crystal	case	theory	remark	result
F-43m InAs with [Ge_As] = 1.1×10²¹ cm⁻³ (6.25% of As sites)	ordered neutral dopants, r2SCAN+rVV10 lattice parameters of the pristine host, spin-orbit coupling neglected	HSE06 on r2SCAN geometries	this method missed its lab check	theoretical change in the band gap (undoped host with as many holes in jellium) -0.011 eV; rise of the absorption edge (undoped host with as many holes in jellium) 0.585 eV; optical effective mass (undoped host with as many holes in jellium) 0.478 m_e; unscreened plasma energy (undoped host with as many holes in jellium) 1.79 eV
Si	platinum interstitial (Pt_i), electrically neutral	HSE06 (partly with r2SCAN force constants) + T-matrix	not checked against measurements; from a small supercell, whose images affect the defect strongly; rough, as an atom is too loosely held to be harmonic	resonant phonon-scattering frequency 0.33 THz
Al(CH3)2F/NiAl(110) with mixed Al/Ni termination	-	r2SCAN+rVV10//rev-vdW-DF2	the same calculation in rev-vdW-DF2 missed its lab check	adsorption energy (negative if bound) -1.47 eV; formation energy (against Al(s), CH4(g), HF(g) and H2(g)) -1.47 eV
reaction MnI(CO)3(g) + e⁻ → Mn(CO)3⁺(g) + I(g) + 2e⁻	-	B2GP-PLYP-D3(BJ)//ωB97X-D3(BJ)	not checked against measurements; a ground state's spin is unsure	thermochemical threshold energy at 0 K 10.21 eV
the reaction Zn(C2H5)* + H* → Zn* + C2H6* on Ru(0001) precovered with 11.8 O per nm²	1.02 nm² cell	harmonic transition-state theory on rev-vdW-DF2	this method missed its lab check on clean surfaces' barriers; the barrier may be too low, as DFT didn't follow the whole path; DFT didn't follow the whole path	log10 of the forward rate constant in s⁻¹ (200 °C, per site at unit coverages) -2.3; log10 of the forward rate constant in s⁻¹ (300 °C, per site at unit coverages) 0.3; log10 of the forward rate constant in s⁻¹ (400 °C, per site at unit coverages) 2.2; log10 of the backward rate constant in s⁻¹ (300 °C, per site at unit coverages) 1.5
clean (001) surface of silicon with 2×1 periodicity	reaction SnCl2(g) → SnCl2* (addition to dangling bonds; the Sn atom bridges the two sites) at neighbouring atoms of two dimers in one row (bare Ge and bare Ge), surface cell area 2.36 nm²	r2SCAN+rVV10	other bonds change too; the saddle covers only part of the step; the saddle may be that of another motion	zero-point correction to the activation barrier (from the adsorbed state) 0.00 eV; zero-point correction to the transition-state energy (relative to the separated reactants) 0.04 eV
amorphous InGaZnO4 of low density (4.75 g/cm³)	H atom (of a hydroxyl; nearest O at 0.989 and 1.72 Å; its O has Zn at 1.90 Å (which has 4 O), In at 2.15 Å (5 O)) at interstitial H (charge -1; as a hydroxyl; nearest metals Zn at 2.6 Å, In at 2.8 Å, In at 2.8 Å, Zn at 2.9 Å and Zn at 3.1 Å)	HSE06 on r2SCAN geometries	such values missed their lab check, which had only other elements; a learned potential made the glass; it may ionize in a larger cell; metals trap two of the electrons, and in HSE06 such forms are almost never as stable as charge +1	quadrupole coupling C_Q of ²H 0.216 MHz; field-gradient asymmetry η 0.08
CH3CH(ads) → CH2CH(ads) + H(ads) on Si-terminated CoSi2(111)	-	r2SCAN+rVV10//rev-vdW-DF2	not checked against measurements	reaction energy (each species adsorbed separately) -0.18 eV